[r2SCAN] YbZn2Sb2 [P-3m1]: E_form = -0.5 eV/atom
[linear response in r2SCAN] ordered Zr₀.₂₅Ti₀.₇₅N [Cmmm]: λ = 0.84